Compound  Symmetry  Theory  Splitting of the top two valence bands [eV]
Fr5TlF6  C2/m, no. 12  r2SCAN meta-GGA  0.58